Simulation summary

Compound, Symmetry, Case, Theory, Result
LiMgBeSi2B11, "Cmc2_1, no. 36", -, DFT (r2SCAN), volume 9.3 Å³/atom
Zn3BeO4, "Pmn2_1, no. 31", -, r2SCAN+rVV10, density 5.45 g/cm³; energy above competing phases 20 meV/atom; cohesive energy 4.53 eV/atom
W4As3S8, "P-3, no. 147", -, vdW-DF-cx, volume 20.0 Å³/atom
yttrium monoaluminate (YAlO3), "Pnma, no. 62", -, the Bethe-Salpeter equation (on r2SCAN's bands), binding energy of the lowest singlet exciton by the Bethe-Salpeter equation 0.698 eV; height of the first bright exciton above the lowest singlet 75 meV; separation of the lowest singlet from the first that isn't dark 75 meV; total oscillator strength of the first bright exciton 0.39 per nm³; best-polarised oscillator strength of the first bright exciton 1.2 per nm³; height of the lowest singlet exciton above the lowest triplet 75.0 meV
Li2Ag2Zn2GeSiO8, P21, -, hybrid DFT (HSE06), net moment 0.00 μB/atom
Mg4In4SiTe12, "C2, no. 5", -, r2SCAN+rVV10, shear modulus 13 GPa; Young's modulus 34 GPa
Pr5In2As4, "I4/mmm, no. 139", -, DFT (r2SCAN), bulk modulus 69 GPa
tantalum(V) oxybromide (TaOBr3), "C2/m, no. 12", -, r2SCAN+rVV10, net moment 0.00 μB/atom
Ca2RuCl6, "C2/m, no. 12", "neutral missing Ru atom, ruthenium-rich environment", DFT (r2SCAN), defect formation energy -0.29 eV
Sr3Ce2O6, "C2/m, no. 12", -, DFT (r2SCAN), volume 18.2 Å³/atom
Sr4CrO6, "R-3c, no. 167", -, DFT (r2SCAN), density 5.20 g/cm³; cohesive energy 5.34 eV/atom
HfMnHg4, P4/nmm, -, DFT (r2SCAN), largest atomic moment 3.54 μB; magnetisation 0.00 T; size of the spin polarisation at Fermi level 0.00 %; lead of parallel spins over the best other order -174.1 meV per magnetic atom